## (110) facet of CuBr, top Cu atom (originally bonded to 3 Br) carrying 2 py (py = pyridine), 1.78 nm² supercell
r2SCAN+rVV10 results
remark: the whole slab distorted, so it may not be the real surface
Bader charge of the Cu atom: 0.59 e
total ligand charge from Bader analysis: 0.16 e
outward displacement of the Cu atom: 2.01 Å
length of the shortest bond between Cu and a surface atom: 2.80 Å
remaining surface coordination of the Cu atom, ligands excluded: 1